When the gas-phase insertion TS for SiH2I2 + SiF2 → SiH2ISiF2I (singlet path) is calculated with ωB97X-D3(BJ), the distance between the Si and I atoms of the bond being broken is 2.60 Å, the MBO(Si–I) for the breaking bond is 0.80, the Si–Si bond-forming distance is 2.53 Å, the Mayer BO (Si-Si, forming) is 0.64, the forming Si–I bond length is 2.73 Å and the BO_Mayer(Si–I) of the forming bond is 0.60.